BN [P-6m2], atomically thin sheet, 5-layer stack by rev-vdW-DF2 → average nearest-neighbor distance 1.450 angstrom, out-of-plane distance between the outermost atoms 13.12 angstrom, average spacing between adjacent layers 3.279 angstrom
cobalt nickel silicide CoNiSi₄ [R-3m], (10-10) slab, film 6.5 angstroms in thickness by DFT-PBEsol → electron work function 4.90 eV